{"compound": "HfTiO4 (hafnium titanate)", "space_group": "P2_1/m, no. 11", "expt.": "HfTiO4 (orthorhombic, Pbcn): optical gap 3.42 eV (nanostructure, nanocrystalline sputtered film, allowed indirect transition, optical transmission)", "method": "HSE06", "computed electronic band gap [eV]": 4.86}
{"compound": "Al4GaBN6", "space_group": "Cm, no. 8", "system": "at a pressure of 9 GPa", "method": "HSE06@PBE", "computed electronic band gap [eV]": 5.06}
{"compound": "Ge2N2O", "space_group": "Cmc21", "system": "-1.2% biaxial strain in the (100) plane", "method": "PBE+rVV10L", "computed electronic band gap [eV]": 2.67}
{"compound": "ZrGe", "space_group": "Cmcm", "expt.": "ZrGe (Pnma): band gap 0 eV (metallic, no gap)", "method": "LAK", "computed electronic band gap [eV]": 0.00}
{"compound": "H (hydrogen)", "space_group": "I4/mmm, no. 139", "system": "+2.4% strain applied along the [001] axis", "expt.": "unstrained H2 (solid, P63/mmc): band gap 15.0 eV (solid molecular hydrogen)", "method": "r2SCAN+D3(BJ)", "remark": "doubtful: it relaxed to a cell whose proportions differ from the given one's by over 8%", "computed electronic band gap [eV]": 8.61}
{"compound": "Ca2RbCsI6", "space_group": "P4/mmm, no. 123", "system": "lattice fixed to that of CsRbPb2I6", "method": "PBE", "computed electronic band gap [eV]": 3.55}
{"compound": "YLaF6", "space_group": "P2/m, no. 10", "method": "PW91", "computed electronic band gap [eV]": 6.58}
{"compound": "MgCd3F8", "space_group": "Immm", "method": "HSE06", "computed electronic band gap [eV]": 5.45}